Nb1 S2 Se2 W1 in No. 156 was studied in optB88-vdW, where its bulk modulus equals 51 GPa.

Within PET-OMat-S (machine-learned potential), Ac4 Ge2 Hg1 Mg1 in No. 166 is found to have a bulk modulus of 42 GPa.